Computed values

Pt₉GaSn₂ (P4/mmm, No. 123); DFT (r2SCAN); volume 15.8 Å³ per atom
Mg₃Ga₂Cl₈ (C2/m, No. 12); r2SCAN+rVV10; volume 25.3 Å³ per atom